DFT results

[HSE06] In2Al2NAs3 (Pmm2), +2% uniaxial strain along [001]: average DOS within approximately ±0.2 eV of the Fermi level = 0.015 states/eV per atom
[LDA] Ir2Pt (P-3m1): Debye temperature derived from elastic moduli = 380.9 K